With r²SCAN+rVV10, we obtain for OsC$_{3}$O$_{3}$I$_{2}$ in C2/m, monoclinic an electron effective mass for density of states calculations of 5.1 m_e, an electron effective density of states (Nc) at room temperature of 2.9e+20 cm^-3, an energy separation between the two lowest conduction bands of 0.32 eV, a hole mass of 6.5 m_e, a hole density-of-states effective mass of 9.7 m_e and a hole effective density of states (Nv) at room temperature of 7.6e+20 cm^-3.
Calculations on SnScCuS$_{3}$ in P2$_{1}$/m, monoclinic with r2SCAN yield an electron effective mass for density of states calculations of 1.3 m_e, an electron effective density of states (Nc) at room temperature of 3.6e+19 cm^-3, an energy separation between the two lowest conduction bands of 0.32 eV, a hole mass of 0.74 m_e, a hole density-of-states effective mass of 0.78 m_e and a hole effective density of states (Nv) at room temperature of 1.7e+19 cm^-3.
With r2SCAN, we obtain for KBePO4 in Pna21 an electron effective mass for density of states calculations of 0.56 m_e, an electron effective density of states (Nc) at room temperature of 1e+19 cm^-3, an energy separation between the two lowest conduction bands of 1.48 eV, a hole mass of 3.7 m_e, a hole density-of-states effective mass of 4.3 m_e and a hole effective density of states (Nv) at room temperature of 2.2e+20 cm^-3.
Calculations on VAlLa$_{3}$S$_{7}$ in P6$_{3}$, hexagonal with r2SCAN yield an electron effective mass for density of states calculations of 8.4 m_e, an electron effective density of states (Nc) at room temperature of 6.1e+20 cm^-3, an energy separation to the next conduction band of the same spin of 0.00 eV, a hole mass of 2.8 m_e, a hole density-of-states effective mass of 5.0 m_e and a hole effective density of states (Nv) at room temperature of 2.8e+20 cm^-3.
With r²SCAN+rVV10, we obtain for C$_{12}$H$_{12}$N$_{4}$S$_{2}$ in P2$_{1}$/c, monoclinic an electron effective mass for density of states calculations of 2.8 m_e, an electron effective density of states (Nc) at room temperature of 1.2e+20 cm^-3, an energy separation between the two lowest conduction bands of 0.00 eV, a hole mass of 3.3 m_e, a hole density-of-states effective mass of 4.6 m_e and a hole effective density of states (Nv) at room temperature of 2.5e+20 cm^-3.
With r²SCAN+rVV10, we obtain for BiTl$_{2}$RbBr$_{6}$ in R3, rhombohedral an electron effective mass for density of states calculations of 1.8 m_e, an electron effective density of states (Nc) at room temperature of 6e+19 cm^-3, an energy separation between the two lowest conduction bands of 0.35 eV, a hole mass of 4.2 m_e, a hole density-of-states effective mass of 5.1 m_e and a hole effective density of states (Nv) at room temperature of 2.9e+20 cm^-3.
Calculations on Ca$_{2}$Na$_{3}$SbS$_{6}$ in C2/m, monoclinic with r2SCAN yield an electron effective mass for density of states calculations of 0.69 m_e, an electron effective density of states (Nc) at room temperature of 1.4e+19 cm^-3, an energy separation between the two lowest conduction bands of 2.85 eV, a hole mass of 2.1 m_e, a hole density-of-states effective mass of 6.1 m_e and a hole effective density of states (Nv) at room temperature of 3.8e+20 cm^-3.
Calculations on CuS3O9 in Cc with r2SCAN yield an electron effective mass for density of states calculations of 21 m_e, an electron effective density of states (Nc) at room temperature of 2.3e+21 cm^-3, an energy separation to the next conduction band of the same spin of 0.00 eV, a hole density-of-states effective mass of 14 m_e, a hole effective density of states (Nv) at room temperature of 1.3e+21 cm^-3 and a spacing between the uppermost valence band and the next one of like spin of 0.16 eV.
With r2SCAN, we obtain for V$_{2}$PaYO$_{8}$ in I-4m2, tetragonal an electron effective mass for density of states calculations of 5.9 m_e, an electron effective density of states (Nc) at room temperature of 3.6e+20 cm^-3, an energy separation to the next conduction band of the same spin of 0.18 eV, an energy offset to the CBM of the other spin channel of 0.06 eV, a hole mass of 3.3 m_e and a hole density-of-states effective mass of 5.8 m_e.
Calculations on Mg$_{4}$As$_{2}$O in I4/mmm, tetragonal with r2SCAN yield an electron effective mass for density of states calculations of 0.51 m_e, an electron effective density of states (Nc) at room temperature of 9.1e+18 cm^-3, an energy separation between the two lowest conduction bands of 1.59 eV, a hole mass of 0.51 m_e, a hole density-of-states effective mass of 3.0 m_e and a hole effective density of states (Nv) at room temperature of 1.3e+20 cm^-3.
With r2SCAN, we obtain for IrBaLiF$_{6}$ in P312, trigonal an electron effective mass for density of states calculations of 21 m_e, an electron effective density of states (Nc) at room temperature of 2.4e+21 cm^-3, an energy separation between the two lowest conduction bands of 0.06 eV, a hole mass of 47 m_e, a hole density-of-states effective mass of 31 m_e and a hole effective density of states (Nv) at room temperature of 4.4e+21 cm^-3.
Calculations on C11H11NO3S2 in P-1 with r²SCAN+rVV10 yield an electron effective mass for density of states calculations of 7.4 m_e, an electron effective density of states (Nc) at room temperature of 5e+20 cm^-3, an energy separation between the two lowest conduction bands of 0.09 eV, a hole mass of 24 m_e, a hole density-of-states effective mass of 17 m_e and a hole effective density of states (Nv) at room temperature of 1.7e+21 cm^-3.